polar orthorhombic (Pca21) ZrO2 with Gd on 6.25% of the cation sites and compensating vacancies on 1.56% of the O sites, (001) film at +2% biaxial strain, one quasi-random Zr30Gd2O63 cell, uniform polarization reversal through the tetragonal structure | HSE06 on r2SCAN+rVV10 geometries (remark: not checked against measurements; the tetragonal structure is no minimum here, so the path may pass by others) | switching barrier: 24.1 meV per formula unit
HCOOH adsorbate on a bare m-ZrO₂(-111) slab, associative (non-dissociative) adsorption at 0.75 nm⁻² | ωB97M-V//r2SCAN+rVV10 (remark: at best metastable, as a reacted form is lower in r2SCAN+rVV10) | adsorption energy (negative if bound): -1.59 eV